Relaxed structures from a DFT study of interstitial H near the interface of Al2O3 on In-terminated InAs(001)

They can include metastable forms and reference structures, such as a clean host or a free molecule. Learned potentials proposed many of the starting structures, and made any amorphous part.

A periodic cell (Al62As40H3In48O104, charge -1), relaxed in r2SCAN:
257
Lattice="12.2171 0 0 0 12.2171 0 -0.1269 -0.2775 28.9809" pbc="T T T"
O 10.127 9.949 0.025
In 2.872 5.842 0.091
In 2.668 0.164 0.323
In 12.133 9.006 0.268
In 6.276 8.783 0.538
In 6.107 3.124 0.6
In 8.945 6.132 0.572
In 9.3 11.765 0.655
As 1.359 4.165 1.517
As 4.448 7.344 1.709
As 4.415 1.506 1.832
As 1.492 10.547 1.828
As 10.752 1.318 1.907
As 10.73 7.479 1.937
As 7.412 10.615 2.005
As 7.574 4.591 2.168
In 0.027 5.801 3.206
In 2.882 2.99 3.334
In 3.033 8.99 3.28
In 9.113 9.018 3.33
In 5.886 -0.033 3.417
In 9.167 2.904 3.364
In 5.928 6.041 3.521
In 0.047 12.045 3.454
As 1.487 7.424 4.795
As 7.562 1.407 4.879
As 10.7 4.423 4.888
As 7.558 7.571 4.928
As 4.484 10.52 4.907
As 10.626 10.54 4.903
As 1.496 1.42 4.958
As 4.41 4.448 4.954
In 9.102 5.963 6.344
In 12.162 8.945 6.346
In 6.028 2.93 6.404
In 2.992 12.063 6.434
In 9.081 12.075 6.405
In 12.153 2.909 6.458
In 2.95 6.015 6.476
In 6.068 9.082 6.461
As 7.572 4.463 7.913
As 10.615 7.458 7.924
As 1.437 10.519 7.902
As 4.534 1.373 7.952
As 10.591 1.393 7.952
As 1.442 4.442 7.993
As 4.557 7.512 7.966
As 7.574 10.594 8.008
In 3.038 9.083 9.43
In 12.127 12.05 9.421
In 2.99 2.896 9.462
In 9.067 2.937 9.462
In 12.08 5.917 9.5
In 6.061 5.951 9.493
In 9.1 8.995 9.457
In 6.052 12.123 9.542
As 1.508 7.478 10.843
As 1.423 1.371 10.973
As 4.544 4.37 11.001
As 7.592 7.473 11.024
As 10.626 10.542 10.966
As 4.493 10.609 11.044
As 7.57 1.467 11.061
As 10.57 4.384 11.089
In 2.962 5.942 12.391
In 0.05 9.013 12.356
In 9.12 -0.118 12.486
In 6.031 9.012 12.507
In 2.97 -0.039 12.568
In 12.11 2.805 12.576
In 9.106 5.986 12.626
In 6.026 2.92 12.668
As 4.381 7.503 13.905
As 10.852 7.503 13.894
As 7.504 10.661 13.944
As 1.449 4.425 13.975
As 1.418 10.579 13.988
As 10.666 1.227 14.203
As 4.46 1.398 14.233
As 7.47 4.543 14.22
In 9.235 9.158 15.148
In 8.797 2.608 15.39
In 0.012 5.943 15.528
In 2.937 9.135 15.53
In 3.179 3.291 15.553
In 5.706 6.006 15.64
H 8.261 7.72 15.636
In 12.018 11.678 15.747
In 5.896 11.888 15.721
O 7.225 1.33 16.005
O 4.748 10.089 16.105
O 11.015 9.9 16.268
O 4.001 5.013 16.537
O 10.883 5.102 16.735
O 6.404 7.552 16.9
O 1.393 6.712 16.984
O 3.796 7.699 17.119
Al 5.181 8.767 17.2
O 1.181 0.065 17.253
O 8.357 9.801 17.272
O 2.382 2.6 17.361
O 8.948 2.661 17.439
O 1.759 9.625 17.492
Al 3.034 6.114 17.619
O 9.758 7.704 17.591
Al 7.972 8.061 17.568
Al 9.806 5.932 17.749
Al 7.281 1.357 17.774
O 11.467 1.786 17.809
O 8.156 5.326 17.831
O 6.031 0.075 17.937
Al 10.725 9.191 17.853
Al 0.931 1.672 17.97
Al 1.324 8.07 18.127
Al 1.864 11.138 18.409
O 8.675 0.457 18.455
Al 8.69 10.952 18.542
Al 8.229 3.772 18.592
O 5.725 9.63 18.588
Al 9.996 1.743 18.734
O 6.735 2.786 18.731
O 10.45 10.661 18.821
O 11.993 8.446 18.898
O 3.444 11.491 18.898
Al 2.935 3.128 18.975
O 2.602 4.862 18.972
Al 5.115 11.236 18.992
O 2.45 7.336 19.273
O 7.565 7.711 19.288
O 5.51 5.124 19.419
O 10.038 5.862 19.491
O 1.599 2.133 19.634
O 9.221 3.033 19.879
Al 6.391 6.5 19.867
O 0.797 11.527 19.904
Al 5.796 3.537 20.036
O 8.046 10.217 19.955
O 4.244 2.622 20.064
Al 6.579 9.154 20.181
Al 11.203 11.497 20.192
O 10.628 0.928 20.326
O 0.244 6.186 20.339
O 5.279 7.816 20.329
Al 1.947 5.687 20.445
O 11.569 3.388 20.505
Al 3.57 7.908 20.522
Al 11.156 5.035 20.553
Al 11.639 7.827 20.556
O 5.549 10.767 20.756
Al 9.089 6.596 20.851
O 9.891 8.153 20.939
Al 0.858 2.813 21.096
O 7.48 6.049 21.207
O 2.978 9.419 21.187
Al 1.537 -0.05 21.448
Al 10.11 2.389 21.387
Al 8.936 9.726 21.433
O 3.113 6.515 21.485
O 3.301 0.072 21.6
O 5.945 1.062 21.626
Al 4.245 1.616 21.611
O 6.709 3.563 21.551
O 1.719 4.261 21.622
O 10.61 10.523 21.556
O 10.143 5.53 21.89
O 0.295 8.343 21.916
O 7.361 8.793 21.918
Al 4.09 10.631 21.92
O 0.84 1.409 22.147
Al 6.605 11.722 22.241
O 8.28 11.153 22.342
O 8.782 1.662 22.353
Al 1.66 9.343 22.471
O 0.841 10.947 22.488
Al 7.084 2.154 22.588
Al 7.088 5.122 22.68
O 3.853 2.674 22.893
O 10.991 2.983 22.948
Al 4.055 6.399 22.949
O 5.289 5.14 22.971
O 4.829 7.92 23.147
Al 11.428 10.737 23.149
O 5.373 10.915 23.166
Al 1.537 4.659 23.419
Al 6.54 8.147 23.361
Al 8.982 0.179 23.455
O 10.848 0.203 23.521
O 8.464 4.332 23.495
O 0.148 5.675 23.475
O 3.034 10.382 23.54
Al 10.446 4.974 23.611
Al 12.063 1.712 23.685
O 7.154 0.56 23.775
O 1.767 8.24 23.801
Al 4.8 3.695 23.899
O 7.23 6.601 23.907
Al 0.01 7.498 23.894
O 2.913 5.624 24.068
O 6.37 2.829 24.157
O 11.505 9.346 24.238
O 1.109 3.194 24.292
O 10.448 6.743 24.316
Al 4.253 11.308 24.424
O 8.908 11.303 24.945
O 4.473 0.681 25.029
O 6.564 9.035 24.963
Al 2.59 9.203 25.047
Al 8.302 3.598 25.093
O 0.551 0.994 25.274
Al 6.487 1.253 25.326
O 10.04 4.126 25.327
O 4.483 4.376 25.523
Al 7.47 10.43 25.535
Al 7.193 6.336 25.686
Al 3.631 5.995 25.763
O 0.476 7.62 25.775
O 3.446 7.834 25.817
O 4.217 10.162 25.753
O 8.172 1.985 25.893
Al 1.321 2.528 25.902
O 1.437 10.316 25.864
Al 10.264 6.87 26.028
Al 11.989 9.296 26.048
O 7.206 4.588 26.122
Al 5.111 8.451 26.087
O 5.548 6.727 26.225
O 6.433 11.705 26.206
O 11.338 10.971 26.405
Al 0.636 11.839 26.409
O 8.564 7.068 26.477
Al 4.095 1.333 26.632
Al 9.658 11.181 26.559
O 5.64 2.172 26.707
O 2.73 2.269 26.792
Al 5.631 3.961 26.782
Al 10.886 4.034 26.852
O 2.356 5.592 26.945
O 10.595 8.393 26.871
O 11.354 5.732 26.97
O 8.382 9.966 26.958
O 0.216 3.227 27.057
Al 0.785 6.482 27.082
Al 5.113 10.931 27.111
Al 8.696 1.802 27.625
O 9.419 0.198 27.734
O 5.503 9.315 27.675
O 4.048 -0.087 27.757
Al 9.052 8.582 27.805
H 0.521 9.433 27.792
O 10.086 2.864 27.911
O 0.911 0.362 28.027
H 9.132 5.027 28.089
O 5.065 4.321 28.388
O 1.059 6.975 28.739
In 11.966 2.081 28.823
O 7.526 1.748 28.869
O 7.952 7.706 28.935

A periodic cell (Al62As40H3In48O104, net moment 1 μB), relaxed in r2SCAN:
257
Lattice="12.2171 0 0 0 12.2171 0 -0.1269 -0.2775 28.9809" pbc="T T T"
In 3.303 5.422 0.008
In 2.702 0.138 0.327
In 8.926 6.117 0.535
In 6.286 8.712 0.487
In 11.906 9.066 0.475
In 9.022 11.824 0.519
In 6.19 2.953 0.595
H 11.659 12.073 0.832
As 1.395 4.198 1.443
As 4.441 7.282 1.639
As 10.955 0.983 1.669
As 1.494 10.521 1.794
As 4.417 1.465 1.853
As 10.636 7.395 2.037
As 7.355 10.561 2.016
As 7.546 4.562 2.111
In 3.022 8.915 3.206
In 9.156 2.888 3.348
In 2.876 2.997 3.318
In 0.055 5.796 3.254
In 9.068 9.015 3.38
In 5.906 6.019 3.476
In 5.871 12.138 3.474
In 0.127 11.966 3.551
As 1.499 7.42 4.802
As 7.54 1.397 4.886
As 4.406 4.436 4.939
As 10.7 4.402 4.889
As 7.519 7.53 4.926
As 4.428 10.46 4.883
As 10.609 10.523 4.924
As 1.509 1.438 4.968
In 9.103 5.955 6.346
In 6.003 2.907 6.414
In 12.149 8.923 6.369
In 2.993 12.043 6.44
In 9.054 12.073 6.42
In 12.132 2.899 6.481
In 2.949 5.988 6.482
In 6.029 9.048 6.457
As 7.562 4.449 7.898
As 10.602 7.445 7.937
As 1.425 10.509 7.899
As 4.515 1.356 7.963
As 10.578 1.374 7.959
As 1.433 4.429 7.995
As 4.537 7.489 7.975
As 7.548 10.566 7.99
In 3.022 9.07 9.434
In 12.115 12.033 9.43
In 2.971 2.881 9.472
In 9.053 2.929 9.461
In 6.058 5.934 9.494
In 12.074 5.904 9.508
In 9.08 8.988 9.459
In 6.044 12.102 9.539
As 1.497 7.467 10.849
As 1.405 1.361 10.975
As 7.558 1.452 11.05
As 4.532 4.359 10.996
As 7.579 7.463 11.023
As 10.609 10.528 10.966
As 4.481 10.595 11.039
As 10.558 4.374 11.084
In 2.963 5.94 12.396
In 0.03 8.998 12.357
In 6.017 9.002 12.506
In 9.108 12.091 12.482
In 2.959 -0.048 12.559
In 12.095 2.799 12.577
In 9.1 5.98 12.621
In 6.014 2.905 12.656
As 4.385 7.492 13.92
As 10.832 7.497 13.901
As 7.49 10.654 13.938
As 1.441 4.421 13.966
As 1.411 10.565 13.973
As 10.652 1.218 14.196
As 4.456 1.382 14.22
As 7.465 4.529 14.203
In 9.209 9.149 15.156
In 8.777 2.591 15.374
In 3.187 3.287 15.525
In 0.01 5.941 15.523
In 2.932 9.133 15.521
In 5.738 5.999 15.645
H 8.235 7.706 15.644
In 12.01 11.668 15.723
In 5.888 11.877 15.719
O 7.2 1.33 16.005
O 4.734 10.086 16.122
O 11 9.898 16.258
O 4.011 5.01 16.51
O 10.89 5.111 16.746
O 6.383 7.544 16.934
O 1.389 6.711 16.985
O 3.773 7.703 17.147
O 1.185 0.074 17.219
Al 5.162 8.765 17.22
O 2.387 2.615 17.337
O 8.305 9.806 17.262
O 8.929 2.67 17.422
O 1.744 9.629 17.474
Al 3.033 6.099 17.578
O 9.746 7.724 17.59
Al 7.955 8.064 17.582
Al 9.795 5.947 17.731
Al 7.257 1.362 17.774
O 11.458 1.785 17.79
O 8.144 5.339 17.799
Al 10.736 9.195 17.848
O 6.007 0.081 17.94
Al 0.927 1.683 17.924
Al 1.33 8.074 18.125
O 8.657 0.464 18.444
Al 1.853 11.146 18.381
Al 8.668 10.956 18.523
Al 8.207 3.787 18.567
O 5.709 9.633 18.607
Al 9.979 1.758 18.707
O 6.717 2.795 18.734
O 10.43 10.669 18.794
O 2.609 4.879 18.948
O 11.997 8.462 18.908
O 3.422 11.48 18.921
Al 2.935 3.14 18.958
Al 5.098 11.243 18.995
O 2.417 7.361 19.314
O 7.572 7.708 19.316
O 5.514 5.134 19.43
O 10.01 5.886 19.475
O 1.593 2.13 19.589
O 9.199 3.051 19.859
Al 6.373 6.514 19.895
O 0.78 11.535 19.871
O 8.038 10.226 19.951
O 4.226 2.647 20.087
Al 5.792 3.548 20.05
Al 11.188 11.522 20.146
Al 6.571 9.169 20.195
O 10.609 0.947 20.304
O 0.226 6.189 20.332
O 5.267 7.833 20.346
Al 1.941 5.712 20.414
O 11.545 3.403 20.472
Al 11.126 5.049 20.528
Al 3.558 7.923 20.542
Al 11.64 7.833 20.561
Al 9.061 6.628 20.828
O 5.547 10.798 20.766
Al 0.834 2.808 21.027
O 9.896 8.171 20.951
O 7.46 6.086 21.246
O 2.98 9.434 21.228
Al 1.538 -0.046 21.402
Al 10.091 2.409 21.359
Al 8.931 9.746 21.426
O 3.097 6.519 21.499
O 10.61 10.547 21.52
O 3.294 0.098 21.616
Al 4.224 1.658 21.643
O 6.691 3.595 21.578
O 1.721 4.24 21.558
O 5.924 1.101 21.663
O 10.111 5.537 21.867
O 7.358 8.819 21.932
Al 4.088 10.665 21.928
O 0.305 8.294 21.956
O 0.829 1.412 22.092
Al 6.6 11.752 22.237
O 8.769 1.689 22.342
O 8.278 11.184 22.334
Al 1.664 9.35 22.501
O 0.852 10.95 22.457
Al 7.075 2.19 22.609
Al 7.086 5.158 22.716
O 3.825 2.716 22.935
O 10.983 2.993 22.923
O 5.28 5.18 22.998
Al 4.036 6.424 22.962
O 4.829 7.937 23.15
Al 11.428 10.782 23.091
O 5.368 10.951 23.174
Al 1.512 4.597 23.337
Al 8.987 0.212 23.437
O 0.138 5.63 23.396
Al 6.542 8.168 23.38
O 10.859 0.234 23.497
O 8.462 4.347 23.513
Al 12.077 1.715 23.636
Al 10.45 4.977 23.576
O 3.025 10.41 23.591
O 7.168 0.591 23.792
Al 0.026 7.446 23.784
O 1.804 8.236 23.827
Al 4.789 3.745 23.918
O 2.849 5.584 24.04
O 7.234 6.631 23.968
O 6.338 2.859 24.186
O 1.086 3.153 24.244
O 11.509 9.39 24.167
O 10.478 6.749 24.279
Al 4.269 11.332 24.447
O 8.956 11.328 24.926
O 6.58 9.092 24.96
Al 2.693 9.183 25.05
O 4.497 0.706 25.062
Al 8.353 3.644 25.121
O 0.657 0.915 25.211
Al 6.502 1.296 25.334
O 10.084 4.164 25.329
Al 7.499 10.483 25.516
O 4.511 4.529 25.553
Al 3.416 5.961 25.724
O 0.38 7.532 25.673
Al 1.345 2.478 25.843
Al 7.329 6.411 25.76
O 3.583 7.761 25.765
O 4.23 10.168 25.776
O 8.192 2.028 25.898
Al 12.011 9.284 25.89
Al 10.466 6.921 26.009
O 1.464 10.157 25.984
O 7.267 4.635 26.156
Al 5.218 8.448 26.167
O 6.467 11.749 26.218
O 11.424 10.936 26.415
Al 0.723 11.792 26.385
O 5.851 6.874 26.542
O 8.761 7.11 26.482
Al 9.734 11.154 26.522
Al 4.115 1.404 26.642
O 5.669 2.248 26.729
O 2.795 2.424 26.718
Al 5.679 4.049 26.771
Al 10.919 4.056 26.856
O 10.729 8.469 26.907
O 8.428 9.971 26.916
O 0.214 3.169 26.975
O 2.304 5.672 27.066
O 11.411 5.74 27.065
Al 5.13 10.988 27.111
Al 0.768 6.626 27.163
Al 8.767 1.791 27.593
O 9.512 0.204 27.658
Al 9.091 8.564 27.745
O 5.521 9.405 27.72
O 4.071 -0.018 27.751
O 1.048 0.381 27.942
O 10.105 2.896 27.928
H 9.12 5.018 28.057
O 5.038 4.249 28.403
O 0.95 7.655 28.509
In 12.048 2.098 28.769
O 7.599 1.526 28.854
O 7.997 7.716 28.908
O 9.948 9.726 28.972

A periodic cell (Al62As40H3In48O104, net moment 1 μB), relaxed in r2SCAN:
257
Lattice="12.2171 0 0 0 12.2171 0 -0.1269 -0.2775 28.9809" pbc="T T T"
O 10.144 9.838 0.049
In 2.68 0.198 0.318
In 6.298 8.736 0.492
In 6.123 3.03 0.633
In 8.944 6.124 0.583
In 12.058 8.863 0.588
In 8.794 0.181 0.714
H 9.638 9.759 0.868
As 1.404 4.182 1.431
As 4.433 7.329 1.636
As 1.459 10.575 1.774
As 10.729 1.42 1.925
As 4.425 1.456 1.866
As 7.434 10.592 1.984
As 7.555 4.566 2.143
As 10.622 7.364 2.15
In 3.007 8.974 3.23
In 2.865 2.992 3.328
In 0.114 5.76 3.286
In 12.186 12.037 3.423
In 9.188 2.979 3.458
In 5.883 6.039 3.478
In 9.075 9.032 3.513
In 5.912 12.137 3.48
As 1.508 7.445 4.811
As 1.457 1.403 4.909
As 7.567 1.42 4.889
As 4.397 4.443 4.937
As 4.444 10.492 4.889
As 10.726 4.456 4.957
As 7.485 7.533 4.956
As 10.63 10.562 4.962
In 6.007 2.927 6.415
In 9.09 5.981 6.398
In 12.172 8.945 6.389
In 2.968 12.072 6.419
In 12.153 2.876 6.487
In 2.954 6.004 6.491
In 6.011 9.067 6.49
In 9.06 12.097 6.452
As 4.509 1.37 7.944
As 7.551 4.457 7.92
As 10.608 7.474 7.948
As 1.439 10.533 7.913
As 10.585 1.389 7.984
As 1.436 4.436 7.991
As 4.531 7.498 7.996
As 7.544 10.584 8.001
In 12.123 12.045 9.448
In 2.978 2.895 9.473
In 9.052 2.943 9.478
In 6.05 5.942 9.517
In 12.071 5.907 9.508
In 9.076 9.003 9.474
In 3.02 9.085 9.451
In 6.029 12.119 9.54
As 1.49 7.474 10.851
As 1.412 1.376 10.981
As 4.527 4.366 11.013
As 7.578 7.472 11.032
As 10.608 10.541 10.975
As 4.481 10.609 11.048
As 7.55 1.462 11.054
As 10.558 4.386 11.093
In 2.95 5.947 12.402
In 0.025 9.004 12.361
In 9.104 -0.114 12.487
In 6.015 9.011 12.509
In 2.959 -0.036 12.567
In 12.092 2.805 12.581
In 9.096 5.986 12.63
In 6.013 2.912 12.668
As 4.378 7.5 13.918
As 10.83 7.502 13.907
As 7.489 10.659 13.942
As 1.435 4.425 13.974
As 1.406 10.574 13.973
As 10.651 1.225 14.202
As 4.457 1.384 14.23
As 7.462 4.536 14.214
In 9.212 9.158 15.155
In 8.776 2.596 15.381
In 3.182 3.286 15.525
In -0.001 5.94 15.525
In 2.926 9.138 15.514
In 5.721 6.001 15.64
H 8.231 7.721 15.658
In 12.004 11.668 15.723
In 5.889 11.875 15.722
O 7.202 1.329 16.013
O 4.725 10.089 16.13
O 10.999 9.896 16.266
O 4.003 5.006 16.515
O 10.866 5.113 16.738
O 6.372 7.542 16.935
O 1.377 6.7 16.994
O 3.761 7.699 17.149
O 1.182 0.069 17.223
Al 5.15 8.761 17.22
O 2.381 2.611 17.339
O 8.289 9.819 17.262
O 8.933 2.673 17.431
O 1.739 9.625 17.478
Al 3.024 6.094 17.579
O 9.738 7.731 17.596
Al 7.947 8.077 17.568
Al 9.783 5.953 17.733
Al 7.254 1.358 17.779
O 11.458 1.785 17.8
O 8.134 5.343 17.833
O 6.006 0.077 17.949
Al 0.926 1.677 17.927
Al 10.738 9.192 17.853
Al 1.328 8.07 18.125
Al 1.85 11.141 18.383
O 8.656 0.465 18.453
Al 8.661 10.957 18.528
Al 8.207 3.782 18.577
O 5.694 9.624 18.611
Al 9.978 1.757 18.712
O 6.716 2.792 18.735
O 10.423 10.663 18.799
O 11.997 8.457 18.915
O 3.416 11.476 18.934
Al 2.933 3.132 18.956
O 2.605 4.87 18.953
Al 5.093 11.237 18.997
O 2.414 7.355 19.315
O 7.565 7.722 19.305
O 5.5 5.133 19.43
O 10.028 5.894 19.473
O 1.597 2.118 19.595
O 9.2 3.05 19.87
Al 6.38 6.51 19.869
O 0.775 11.528 19.874
Al 5.784 3.547 20.042
O 8.032 10.235 19.962
O 4.226 2.637 20.082
Al 11.184 11.517 20.146
Al 6.569 9.162 20.191
O 10.606 0.941 20.311
O 0.233 6.181 20.342
Al 1.945 5.702 20.418
O 5.27 7.821 20.356
O 11.55 3.393 20.476
Al 11.134 5.039 20.518
Al 3.56 7.917 20.533
Al 11.639 7.823 20.564
Al 9.072 6.619 20.827
O 5.544 10.788 20.77
Al 0.839 2.799 21.031
O 9.895 8.166 20.956
O 7.469 6.07 21.217
O 2.978 9.42 21.236
Al 1.533 -0.055 21.402
Al 10.091 2.4 21.365
Al 8.929 9.738 21.429
O 3.099 6.517 21.497
O 10.607 10.542 21.52
O 3.29 0.088 21.62
Al 4.226 1.643 21.632
O 6.688 3.581 21.567
O 1.727 4.229 21.566
O 5.925 1.079 21.655
O 10.124 5.528 21.861
O 7.354 8.81 21.928
Al 4.084 10.658 21.923
O 0.296 8.283 21.968
O 0.827 1.403 22.099
Al 6.599 11.729 22.241
O 8.769 1.677 22.353
O 8.28 11.158 22.369
Al 1.66 9.343 22.507
O 0.846 10.94 22.457
Al 7.071 2.173 22.593
Al 7.089 5.148 22.686
O 3.834 2.699 22.929
O 10.984 2.986 22.928
O 5.288 5.171 22.981
Al 4.046 6.415 22.95
Al 11.422 10.779 23.09
O 4.83 7.927 23.183
O 5.359 10.933 23.174
Al 1.522 4.579 23.347
O 0.148 5.613 23.411
Al 6.545 8.166 23.378
Al 8.98 0.204 23.457
O 10.851 0.226 23.504
O 8.465 4.344 23.486
Al 12.074 1.704 23.641
Al 10.46 4.96 23.564
O 3.009 10.405 23.601
O 7.153 0.573 23.787
Al 0.027 7.434 23.776
O 1.79 8.233 23.839
Al 4.798 3.735 23.901
O 7.243 6.623 23.942
O 2.864 5.575 24.029
O 6.35 2.852 24.174
O 11.488 9.399 24.18
O 1.089 3.135 24.259
O 10.482 6.743 24.26
Al 4.26 11.322 24.444
O 6.596 9.087 24.967
O 8.946 11.367 24.981
O 4.516 0.695 25.062
Al 8.343 3.633 25.082
Al 2.671 9.181 25.063
O 0.637 0.894 25.224
Al 6.482 1.278 25.317
O 10.076 4.148 25.309
O 4.522 4.505 25.535
Al 7.51 10.472 25.547
Al 3.446 5.952 25.706
Al 7.324 6.389 25.725
O 0.361 7.524 25.678
O 3.564 7.76 25.781
O 4.22 10.162 25.777
O 8.185 2.016 25.862
Al 1.332 2.455 25.862
Al 11.979 9.282 25.899
Al 10.488 6.902 25.989
O 1.432 10.15 26.002
O 7.276 4.621 26.141
Al 5.21 8.438 26.15
O 6.47 11.737 26.241
O 8.762 7.089 26.444
Al 0.682 11.781 26.411
O 5.836 6.85 26.49
O 11.383 10.919 26.476
Al 4.122 1.392 26.643
Al 9.702 11.196 26.589
O 5.675 2.24 26.727
O 2.783 2.381 26.73
Al 5.686 4.041 26.76
Al 10.918 4.033 26.832
O 10.732 8.435 26.929
O 8.454 9.955 26.946
O 0.19 3.127 26.99
O 2.31 5.613 27.009
O 11.415 5.71 27.034
Al 0.785 6.561 27.121
Al 5.121 10.972 27.114
Al 8.75 1.835 27.539
O 9.473 0.24 27.733
Al 9.073 8.484 27.679
O 5.529 9.386 27.705
O 4.067 -0.028 27.751
O 10.062 2.927 27.913
O 0.971 0.367 27.976
H 9.141 5.088 28.078
O 5.051 4.277 28.39
O 1.032 7.48 28.537
O 7.578 1.605 28.844
In 11.993 2.07 28.814
O 8.007 7.718 28.906
In 3.152 5.187 28.978
